r2SCAN run on CoFe2B2 (#65) finished: atomic volume = 8.9 A^3/atom
r2SCAN+rVV10 run on PN5S3F2 (#160) finished: atomic volume = 15.5 A^3/atom